Task: estimate the r2SCAN result for the 151Eu Mössbauer spectrum of LiEuSiO4 (space group P21/c, No. 14).
Answer: isomer shift (IS) at the Eu site relative to EuF3 1.5 mm/s

Task: estimate the r2SCAN result for the 151Eu Mössbauer spectrum of EuRu(PO4)2 (space group C2/m).
Answer: isomer shift (IS) at the Eu site relative to EuF3 -7.2 mm/s

Task: estimate the r2SCAN result for the 151Eu Mössbauer spectrum of Eu2Pt4AlSi3 (space group P-4m2, No. 115).
Answer: isomer shift (IS) at the Eu site relative to EuF3 -7.5 mm/s, Eu quadrupole coupling constant 8.56 mm/s, electric field gradient (EFG) V_zz at europium nuclei 6.81 ×10²¹ V/m² and η of the EFG at Eu 0.24

Task: estimate the r2SCAN result for the 151Eu Mössbauer spectrum of EuMn2O5 (space group Pbam, No. 55).
Answer: isomer shift (IS) at the Eu site relative to EuF3 -0.1 mm/s

Q: What does r²SCAN+rVV10 give for the 151Eu Mössbauer spectrum of EuInI3 (space group Cmcm, No. 63)?
A: The isomer shift (IS) at the Eu site relative to EuF3 is -13.3 mm/s, the Eu quadrupole coupling constant is 2.79 mm/s, the electric field gradient (EFG) V_zz at europium nuclei is 2.22 ×10²¹ V/m² and the η of the EFG at Eu is 0.01.

Q: What does r2SCAN give for the 151Eu Mössbauer spectrum of EuAl2O(BO3)2 (space group R32, No. 155)?
A: The isomer shift (IS) at the Eu site relative to EuF3 is -14.3 mm/s, the Eu quadrupole coupling constant is -16.90 mm/s, the electric field gradient (EFG) V_zz at europium nuclei is -13.5 ×10²¹ V/m² and the η of the EFG at Eu is 0.00.

Task: estimate the r2SCAN result for the 151Eu Mössbauer spectrum of Rb2Eu(CO3)2 (space group R-3m, No. 166).
Answer: isomer shift (IS) at the Eu site relative to EuF3 -14.0 mm/s, Eu quadrupole coupling constant 0.61 mm/s, electric field gradient (EFG) V_zz at europium nuclei 0.48 ×10²¹ V/m² and η of the EFG at Eu 0.00

Task: estimate the r2SCAN result for the 151Eu Mössbauer spectrum of EuNi2Cu3 (space group P6/mmm, No. 191).
Answer: isomer shift (IS) at the Eu site relative to EuF3 -3.4 mm/s, Eu quadrupole coupling constant 7.08 mm/s, electric field gradient (EFG) V_zz at europium nuclei 5.63 ×10²¹ V/m² and η of the EFG at Eu 0.00

Q: What does r2SCAN give for the 151Eu Mössbauer spectrum of EuYSi4N7 (space group P63mc)?
A: The isomer shift (IS) at the Eu site relative to EuF3 is -14.4 mm/s, the Eu quadrupole coupling constant is 0.59 mm/s, the electric field gradient (EFG) V_zz at europium nuclei is 0.47 ×10²¹ V/m² and the η of the EFG at Eu is 0.00.

Q: What does r2SCAN give for the 151Eu Mössbauer spectrum of Eu6UO12 (space group R-3, No. 148)?
A: The isomer shift (IS) at the Eu site relative to EuF3 is 0.9 mm/s.

Task: estimate the r2SCAN result for the 151Eu Mössbauer spectrum of LiEuLuS3 (space group C2/m, No. 12).
Answer: isomer shift (IS) at the Eu site relative to EuF3 -11.5 mm/s, Eu quadrupole coupling constant 7.62 mm/s, electric field gradient (EFG) V_zz at europium nuclei 6.06 ×10²¹ V/m² and η of the EFG at Eu 0.14

Q: What does r2SCAN give for the 151Eu Mössbauer spectrum of SrCeEuNbO6 (space group P-1, No. 2)?
A: The isomer shift (IS) at the Eu site relative to EuF3 is -11.2 mm/s, the Eu quadrupole coupling constant is -15.85 mm/s, the electric field gradient (EFG) V_zz at europium nuclei is -12.6 ×10²¹ V/m² and the η of the EFG at Eu is 0.52.

Q: What does r2SCAN give for the 151Eu Mössbauer spectrum of EuZnSi (space group P63/mmc, No. 194)?
A: The isomer shift (IS) at the Eu site relative to EuF3 is -8.4 mm/s, the Eu quadrupole coupling constant is -1.34 mm/s, the electric field gradient (EFG) V_zz at europium nuclei is -1.07 ×10²¹ V/m² and the η of the EFG at Eu is 0.00.

Q: What does r2SCAN give for the 151Eu Mössbauer spectrum of EuGe2VO7 (space group C2, No. 5)?
A: The isomer shift (IS) at the Eu site relative to EuF3 is -4.0 mm/s.

Q: What does r2SCAN give for the 151Eu Mössbauer spectrum of EuMg3SiN4 (space group I41/a, No. 88)?
A: The isomer shift (IS) at the Eu site relative to EuF3 is -11.2 mm/s, the Eu quadrupole coupling constant is 21.63 mm/s, the electric field gradient (EFG) V_zz at europium nuclei is 17.2 ×10²¹ V/m² and the η of the EFG at Eu is 0.82.

Q: What does r2SCAN give for the 151Eu Mössbauer spectrum of Ra2EuUO6 (space group P21/c, No. 14)?
A: The isomer shift (IS) at the Eu site relative to EuF3 is -2.6 mm/s.

Q: What does r2SCAN give for the 151Eu Mössbauer spectrum of K4Eu2UGe4O16 (space group P-1, No. 2)?
A: The isomer shift (IS) at the Eu site relative to EuF3 is 1.6 mm/s.

Task: estimate the r2SCAN result for the 151Eu Mössbauer spectrum of Ca2EuRuO6 (space group Pc, No. 7).
Answer: isomer shift (IS) at the Eu site relative to EuF3 0.0 mm/s

Task: estimate the r²SCAN+rVV10 result for the 151Eu Mössbauer spectrum of EuHI (space group P4/nmm, No. 129).
Answer: isomer shift (IS) at the Eu site relative to EuF3 -12.4 mm/s, Eu quadrupole coupling constant 9.90 mm/s, electric field gradient (EFG) V_zz at europium nuclei 7.88 ×10²¹ V/m² and η of the EFG at Eu 0.00

Q: What does r2SCAN give for the 151Eu Mössbauer spectrum of Rb2NaEuF6 (space group I4/m, No. 87)?
A: The isomer shift (IS) at the Eu site relative to EuF3 is 2.6 mm/s.

Q: What does r2SCAN give for the 151Eu Mössbauer spectrum of NaEuP2O7 (space group P21/c)?
A: The isomer shift (IS) at the Eu site relative to EuF3 is 0.4 mm/s.

Task: estimate the r2SCAN result for the 151Eu Mössbauer spectrum of EuIrGa2 (space group Cmcm, No. 63).
Answer: isomer shift (IS) at the Eu site relative to EuF3 -7.0 mm/s, Eu quadrupole coupling constant -17.74 mm/s, electric field gradient (EFG) V_zz at europium nuclei -14.1 ×10²¹ V/m² and η of the EFG at Eu 0.79

Task: estimate the r2SCAN result for the 151Eu Mössbauer spectrum of Ca3EuN2I2 (space group Pm, No. 6).
Answer: isomer shift (IS) at the Eu site relative to EuF3 -8.7 mm/s, Eu quadrupole coupling constant 8.32 mm/s, electric field gradient (EFG) V_zz at europium nuclei 6.62 ×10²¹ V/m² and η of the EFG at Eu 0.15

Q: What does r²SCAN+rVV10 give for the 151Eu Mössbauer spectrum of BaEuH2I2 (space group P4mm, No. 99)?
A: The isomer shift (IS) at the Eu site relative to EuF3 is -13.8 mm/s, the Eu quadrupole coupling constant is 9.56 mm/s, the electric field gradient (EFG) V_zz at europium nuclei is 7.60 ×10²¹ V/m² and the η of the EFG at Eu is 0.00.

Q: What does r2SCAN give for the 151Eu Mössbauer spectrum of EuIr2Ga8 (space group Pbam, No. 55)?
A: The isomer shift (IS) at the Eu site relative to EuF3 is -10.5 mm/s, the Eu quadrupole coupling constant is -10.32 mm/s, the electric field gradient (EFG) V_zz at europium nuclei is -8.21 ×10²¹ V/m² and the η of the EFG at Eu is 0.36.

Task: estimate the r2SCAN result for the 151Eu Mössbauer spectrum of EuZrS3 (space group Pnma, No. 62).
Answer: isomer shift (IS) at the Eu site relative to EuF3 -11.2 mm/s, Eu quadrupole coupling constant -5.13 mm/s, electric field gradient (EFG) V_zz at europium nuclei -4.08 ×10²¹ V/m² and η of the EFG at Eu 0.31

Q: What does r2SCAN give for the 151Eu Mössbauer spectrum of Na2EuIO6 (space group P21/c, No. 14)?
A: The isomer shift (IS) at the Eu site relative to EuF3 is 1.7 mm/s.

Q: What does r2SCAN give for the 151Eu Mössbauer spectrum of EuZnAsF (space group P4/nmm)?
A: The isomer shift (IS) at the Eu site relative to EuF3 is -13.2 mm/s, the Eu quadrupole coupling constant is 5.64 mm/s, the electric field gradient (EFG) V_zz at europium nuclei is 4.49 ×10²¹ V/m² and the η of the EFG at Eu is 0.01.

Task: estimate the r2SCAN result for the 151Eu Mössbauer spectrum of EuPt2As2 (space group P4/nmm, No. 129).
Answer: isomer shift (IS) at the Eu site relative to EuF3 -10.6 mm/s, Eu quadrupole coupling constant -1.80 mm/s, electric field gradient (EFG) V_zz at europium nuclei -1.43 ×10²¹ V/m² and η of the EFG at Eu 0.06

Task: estimate the r2SCAN result for the 151Eu Mössbauer spectrum of EuNi2V2O8 (space group R-3, No. 148).
Answer: isomer shift (IS) at the Eu site relative to EuF3 -14.0 mm/s, Eu quadrupole coupling constant -4.66 mm/s, electric field gradient (EFG) V_zz at europium nuclei -3.71 ×10²¹ V/m² and η of the EFG at Eu 0.00

Q: What does r2SCAN give for the 151Eu Mössbauer spectrum of EuTmCuS3 (space group Cmcm)?
A: The isomer shift (IS) at the Eu site relative to EuF3 is -12.8 mm/s, the Eu quadrupole coupling constant is -6.54 mm/s, the electric field gradient (EFG) V_zz at europium nuclei is -5.20 ×10²¹ V/m² and the η of the EFG at Eu is 0.96.

Q: What does r2SCAN give for the 151Eu Mössbauer spectrum of EuFe4Al8 (space group I4/mmm)?
A: The isomer shift (IS) at the Eu site relative to EuF3 is -5.2 mm/s, the Eu quadrupole coupling constant is 13.37 mm/s, the electric field gradient (EFG) V_zz at europium nuclei is 10.6 ×10²¹ V/m² and the η of the EFG at Eu is 0.00.